{"compound": "trigonal Sr2TeCl2", "space_group": "P-3m1", "method": "HSE06", "calculated electronic band gap [eV]": 3.9}
{"compound": "triclinic Sr2Li2Ge5O13", "space_group": "P-1", "method": "DD-r2SCANH with spin-orbit coupling", "calculated electronic band gap [eV]": 7.1}